formula; case; method; remark; free energy of activation ΔG_act (25 °C, max. rise from reactants or any prior minimum) [kJ mol⁻¹]; per-bond log10 TST rate (rate in s⁻¹) for 1 M etchant at T = 25 °C
aqueous cleavage of the Si-C bond of Si(OH)3-CH=CH2 (a cluster model of a low-k film, as made or after a plasma) by HF; 3 additional explicit water molecules, 1 M etchant, associative mechanism; DLPNO-CCSD(T)/CBS//B3LYP-D4 plus ωB97M-V/SMD solvation; this method missed its lab check; 143.9; -12.4
Si–C bond scission in Si(OSiH3)(OH)2-CH3, a molecular model of low-k organosilicate glass, via acidic hydrolysis with H3O⁺ in water; microsolvated by 3 additional H2O, c(etchant) = 1 mol/L, dissociative path; r2SCAN-D4/SMD//B3LYP-D4; "this method missed its lab check; probably too high, as the hydronium must stay beside the bond"; 160.3; -15.3